Calculations on a CuInP2S6-type monolayer of CuInP2S6 (relaxed from a polar start, dipole pointing up) with r2SCAN+rVV10 (remark: this method missed its lab check; another form is lower than the polar one) yield a height of the mobile cation above the layer's middle of 1.361 Å.